DFT results

formula & symmetry & theory & remark & result \\
\hline
hexagonal HfPtSi & #186 & DFT-PBEsol & without LO-TO splitting & highest phonon wavenumber at q = 0 (without LO–TO splitting) 324 1/cm \\
tetragonal ZrInSn₂ & #123 & LAK & - & density of states within about 0.2 eV of the Fermi energy 0.696 states/eV per atom; average band velocity magnitude at EF 5.975 10⁵ m/s \\